{"compound": "cubic yttria", "space_group": "Ia-3, #206", "system": "Y vacancy defect neighboring a N-on-O substitution, charge +4, C1 symmetry, local vibrational mode: the 2nd highest of 6", "method": "r2SCAN", "fractional contribution of the defect's nitrogen atom to the kinetic energy of the mode": 0.71, "normalized kinetic energy distribution (KED) weight in the mode for a neighboring O atom 1.27 Å away from the defect's N": 0.14, "normalized kinetic energy distribution (KED) weight in the mode for a neighboring O atom 1.26 Å away from the defect's N": 0.13, "vibration angle of the defect's N atom from a ⟨100⟩ direction [degrees]": 18}
{"compound": "wurtzite GaN", "space_group": "P63mc", "system": "B on Ga's site next to interstitial N, charge +1, Cs symmetry, local vibrational mode: the 4th highest of 8", "method": "r2SCAN", "remark": "may lie within the host's longitudinal optical band", "fractional contribution of the defect's boron atom to the kinetic energy of the mode": 0.36, "normalized kinetic energy distribution (KED) weight in the mode for a neighboring N atom 1.60 Å away from the defect's B": 0.15, "normalized kinetic energy distribution (KED) weight in the mode for a neighboring N atom 1.61 Å away from the defect's B": 0.14, "fractional contribution of the defect's nitrogen atom to the kinetic energy of the mode": 0.04, "normalized kinetic energy distribution (KED) weight in the mode for a neighboring N atom 1.65 Å away from the defect's B": 0.02, "tilt of the defect B atom's oscillation direction away from the c-axis [degrees]": 11}